{"compound": "TiWZn4", "space_group": "F-43m", "method": "DFT (LDA)", "density of states within about 0.2 eV of the Fermi level [states/eV per atom]": 0.463}
{"compound": "gold boride (Au2B)", "space_group": "Pnnm", "system": "with the lattice vectors of Pt2B", "method": "DFT-HSE06", "density of states within about 0.2 eV of the Fermi level [states/eV per atom]": 0.378}
{"compound": "intermetallic ZrHfRu2", "space_group": "P4/mmm", "system": "with the lattice vectors of ZrTaRu2", "method": "DFT-PBEsol", "density of states within about 0.2 eV of the Fermi level [states/eV per atom]": 0.344, "mean Fermi velocity [10⁵ m/s]": 5.220, "Drude plasma energy (mean over directions) [eV]": 4.916, "Drude plasma energy (in the basal plane) [eV]": 5.074, "Drude plasma energy (along c) [eV]": 4.582, "resistivity times mean free path, ρλ (mean over directions) [10⁻¹⁶ Ω m²]": 14.95}
{"compound": "intermetallic Ir5In", "space_group": "P-62m", "system": "with the lattice vectors of Pt5In", "method": "DFT-HSE06", "density of states within about 0.2 eV of the Fermi level [states/eV per atom]": 0.570}
{"compound": "RuNi2Zn3", "space_group": "P4/mmm", "method": "HISS", "density of states within about 0.2 eV of the Fermi level [states/eV per atom]": 0.464}
{"compound": "intermetallic TiAgSn", "space_group": "F-43m", "method": "OFR2", "remark": "not the ground state", "density of states within about 0.2 eV of the Fermi level [states/eV per atom]": 1.353, "mean Fermi velocity [10⁵ m/s]": 1.335, "spin polarisation near the Fermi level [%]": 78.14, "largest spin moment on one atom [μB]": 0.712}
{"compound": "Pt2Ni3", "space_group": "R-3m", "method": "DFT-r2SCAN", "density of states within about 0.2 eV of the Fermi level [states/eV per atom]": 0.958, "spin polarisation near the Fermi level [%]": -64.84, "largest spin moment on one atom [μB]": 0.997}
{"compound": "TiPt2Se4Te2", "space_group": "P-3m1", "method": "rVV10", "density of states within about 0.2 eV of the Fermi level [states/eV per atom]": 0.404, "spin polarisation near the Fermi level [%]": 50.46, "shear modulus (Hill average) [GPa]": 25.22, "Young's modulus (Hill average) [GPa]": 64.46, "elastic constant C11 [GPa]": 120.7, "elastic constant C12 [GPa]": 40.92}
{"compound": "tantalum tungsten niobium carbide (Ta2WNbC2)", "space_group": "Pm", "method": "v2-sregTM", "density of states within about 0.2 eV of the Fermi level [states/eV per atom]": 0.363}
{"compound": "tantalum oxide (TaO)", "space_group": "R-3m", "method": "DFT-HSE06", "density of states within about 0.2 eV of the Fermi level [states/eV per atom]": 0.361, "mean Fermi velocity [10⁵ m/s]": 9.294}
{"compound": "V3Ni2", "space_group": "I4/mmm", "method": "DFT-PBEsol", "density of states within about 0.2 eV of the Fermi level [states/eV per atom]": 0.913, "elastic constant C11 [GPa]": 384.2, "elastic constant C12 [GPa]": 120.6, "elastic constant C13 [GPa]": 148.5, "elastic constant C33 [GPa]": 388.6, "elastic constant C44 [GPa]": 106.2}
{"compound": "NbPtCu4", "space_group": "F-43m", "system": "-0.8% biaxial strain in the (110) plane", "method": "DFT-r2SCAN", "density of states within about 0.2 eV of the Fermi level [states/eV per atom]": 0.572, "energy relative to the unstrained cell [meV/atom]": 1.832, "mean in-plane stress, positive in tension [GPa]": -2.910}
{"compound": "1T-PdSe2", "system": "at 5 GPa", "method": "HSE12s", "density of states within about 0.2 eV of the Fermi level [states/eV per atom]": 0.306}
{"compound": "La2Ni2Sn", "space_group": "Immm", "system": "on the lattice of La2Pd2Sn", "method": "optB88-vdW", "density of states within about 0.2 eV of the Fermi level [states/eV per atom]": 0.577}
{"compound": "Hf2Ge", "space_group": "I4/mcm", "system": "+4.5% uniaxial strain along [100]", "method": "rev-vdW-DF2", "remark": "doubtful", "density of states within about 0.2 eV of the Fermi level [states/eV per atom]": 0.375}
{"compound": "intermetallic CrMo4", "space_group": "R-3m", "method": "DFT-r2SCAN", "density of states within about 0.2 eV of the Fermi level [states/eV per atom]": 0.608}
{"compound": "molybdenum gallium nitride (MoGaN2)", "space_group": "P3m1", "method": "DFT-HSE06", "density of states within about 0.2 eV of the Fermi level [states/eV per atom]": 0.455, "mean Fermi velocity [10⁵ m/s]": 3.789}
{"compound": "intermetallic LiScCuAl", "space_group": "F-43m", "system": "with the lattice vectors of LiScAuAl", "method": "MS2", "density of states within about 0.2 eV of the Fermi level [states/eV per atom]": 0.192, "mean Fermi velocity [10⁵ m/s]": 3.359}
{"compound": "intermetallic Ti4TaV3Mn2", "space_group": "Amm2", "system": "ε_[100] = +3%, uniaxial", "method": "DFT-r2SCAN", "density of states within about 0.2 eV of the Fermi level [states/eV per atom]": 1.265, "energy relative to the unstrained cell [meV/atom]": 6.606, "uniaxial stress, positive in tension [GPa]": 4.651}
{"compound": "L12 TiCo3", "space_group": "Pm-3m", "system": "ε_biax = -3.6% in the (111) plane, all other strains zero", "method": "DFT-PBEsol", "density of states within about 0.2 eV of the Fermi level [states/eV per atom]": 1.284, "mean Fermi velocity [10⁵ m/s]": 2.498, "spin polarisation near the Fermi level [%]": -5.91, "largest spin moment on one atom [μB]": 0.054}
{"compound": "HoCo3B2", "space_group": "P6/mmm", "system": "+1.5% uniaxial strain along [11-20]", "method": "DFT-HSE06", "remark": "doubtful", "density of states within about 0.2 eV of the Fermi level [states/eV per atom]": 0.171, "spin polarisation near the Fermi level [%]": 8.60}
{"compound": "intermetallic MgAu2Al", "space_group": "Fm-3m", "method": "DFT-PBEsol", "density of states within about 0.2 eV of the Fermi level [states/eV per atom]": 0.264, "mean Fermi velocity [10⁵ m/s]": 13.07, "shear modulus (Hill average) [GPa]": 29.59, "Young's modulus (Hill average) [GPa]": 81.85, "elastic constant C11 [GPa]": 133.2, "elastic constant C12 [GPa]": 108.3}
{"compound": "intermetallic HfMoPt4", "space_group": "Pmmm", "method": "rev-vdW-DF2", "density of states within about 0.2 eV of the Fermi level [states/eV per atom]": 0.573}
{"compound": "intermetallic AuCuIn4", "space_group": "I422", "method": "DFT (LDA)", "density of states within about 0.2 eV of the Fermi level [states/eV per atom]": 0.393}